DFT results

Cs₂PbV₃F₁₂ (C2/m, No. 12)
functional: r2SCAN+U
electron effective mass: 6.70 m₀

BaY₃Ir (P2₁/m, No. 11)
functional: r²SCAN
total magnetic moment per atom: 0.00 μ_B/atom

Zn₂WMoN₄ (P6̄m2, No. 187)
functional: r2SCAN shifted to the HSE06 gap
calculated E_onset − Eg: 1.39 eV
E_onset (direct absorption, α = 10/μm): 2.73 eV
589 nm absorption coefficient due to k-conserving transitions: 0.00 per μm
limiting efficiency of a 0.5-micrometre-thick solar cell based on the direct absorption spectrum: 4.7 %

CaRhIrGe₂ (I4̄m2, No. 119)
functional: r²SCAN
ħω_p (intraband, unscreened): 4.34 eV
unscreened plasma energy (minimum over polarisation directions): 3.82 eV
position of the lowest plasmon resonance: 14.94 eV
solar absorptance of an opaque sample: 49 %
luminous transmittance of a 10 nm thick film: 31 %
energy width ΔE of the hyperbolic window: 0.00 eV

C₂₀H₁₅I₂NO (P1̄, No. 2)
functional: r2SCAN+rVV10
mean atoms-in-molecules (AIM) charge on C: 0.07 e
mean atoms-in-molecules (AIM) charge on H: 0.06 e
mean atoms-in-molecules (AIM) charge on O: -1.23 e
mean atoms-in-molecules (AIM) charge on N: -1.27 e
mean atoms-in-molecules (AIM) charge on I: 0.12 e

HfFe4B (P6/mmm)
functional: r²SCAN
total magnetic moment per atom: 1.33 μ_B/atom

Ni₂AuSn₂Sb₂ (R3̄m, No. 166), 119Sn nuclear gamma resonance (NGR) spectrum
functional: r²SCAN
Sn isomer shift relative to CaSnO₃ or SnO₂: 2.25 mm/s
nuclear quadrupole splitting of Sn: -0.58 mm/s
principal component of the electric field gradient at the tin site: 6.94 ×10²¹ V/m²
electric field gradient asymmetry η at the tin nucleus: 0.00

MnRh₃H₄ (Pm3̄m, No. 221)
functional: r²SCAN
DOS(EF): 0.24 per eV per atom

Li₆MoN₄ (P4₂/nmc, No. 137)
functional: r²SCAN
electron effective mass: 2.10 m₀

C6H12CuN2O4 (P21/c)
functional: r2SCAN+rVV10
occupation n_2p per C atom: 2.5
barycentre of the filled part of the C 2p band referenced to the valence band edge Ev: -6.07 eV
occupation n_2p per O atom: 4.7
barycentre of the filled part of the O 2p band referenced to the valence band edge Ev: -3.94 eV

ordered Na₀.₇₅Li₀.₂₅H (Cmmm, No. 65)
functional: r²SCAN
electron effective mass: 0.65 m₀

CaPt₂Si₄ (Pnma, No. 62)
functional: r²SCAN
ωp: 1.92 eV
Fermi velocity vF (rms): 4.97 ×10⁵ m/s
ρ0 × λ: 69.3 ×10⁻¹⁶ Ω m²
ħω_p,min: 1.64 eV
highest plasma frequency ωp in any direction: 2.13 eV
product of resistivity and electron mean free path along the most favourable axis: 59.9 ×10⁻¹⁶ Ω m²